We ran r2SCAN+rVV10 on C11H10Cl2N4OZn (Fdd2) and found that its field gradient Vzz (Zn) is 0.87 ×10²¹ V/m², its field gradient's asymmetry (Zn) is 0.55, its quadrupole coupling size (Zn) is 2.58 MHz, its highest NQR line (Zn) is 0.734 MHz, its field gradient Vzz (O) is -13.2 ×10²¹ V/m² and its field gradient's asymmetry (O) is 0.52.
When La7RuPt4 (Cm) is calculated with r2SCAN meta-GGA, the states at the Fermi level per eV per atom of its element (La 5d) is 0.78, the states at the Fermi level per eV per atom of its element (La 4f) is 0.082, the states at the Fermi level per eV per atom of its element (Ru 4d) is 0.17 and the states at the Fermi level per eV per atom of its element (Pt 5d) is 0.073.
We ran r2SCAN+rVV10 on NaLiNbCl6 (P-31c) and found that its effective density of valence states at 300 K is 1.1e+20 per cm³, its distance to the next valence band of its spin is 0.00 eV and its distance to the valence top of the other spin is 2.49 eV.
When B-Ta2O5 (C2/c) is calculated with r2SCAN meta-GGA, the gap slope with pressure is 26.0 meV/GPa, the calculated gap slope with log volume is -3.36 eV, the calculated least direct gap slope with log volume is -4.09 eV and the hydrostatic bulk modulus is 129 GPa.